Relaxed structures from a DFT study of the gas-phase abstraction Zn(C2H5)2 + NH2 → Zn(CH3CH)(C2H5) + NH3

They can include metastable forms and fragments. Learned potentials proposed many of the starting structures.

The reactants' complex (4 C, 12 H, 1 N and 1 Zn atoms, doublet), relaxed in ωB97X-D3(BJ):
18
pbc="F F F"
Zn -1.065 0.768 0.291
C -1.725 -0.973 -0.303
H -1.939 -0.908 -1.386
H -2.705 -1.14 0.18
C -0.803 -2.168 -0.026
H -1.243 -3.122 -0.365
H -0.584 -2.278 1.05
H 0.167 -2.067 -0.541
C 1.172 0.712 -0.975
H 0.915 -0.057 -1.712
H 1.094 1.753 -1.31
C 2.054 0.374 0.18
H 3.118 0.364 -0.131
H 1.832 -0.626 0.585
H 1.958 1.111 0.993
N -0.711 2.362 1.127
H -0.101 3.047 0.704
H -1.432 2.848 1.64
